First-principles data

Compound & Space group & Functional & Density of states N(E) averaged over approximately E$_F$ ± 0.4 eV [states/eV per atom] \\
\hline
Ga4Al2SbP2N3 & Pm & BLYP & 0.153 \\
rock-salt ScP & Fm-3m & PBE+SOC & 0.142 \\